{"compound": "Ti diffusion along the (20-21)[1-210] symmetric tilt grain boundary in hcp Ru", "method": "r2SCAN meta-GGA", "remark": "this method missed its lab check", "segregation energy referenced to the solute's lowest-energy site in bulk Ru (negative values favor segregation) [eV]": -0.49}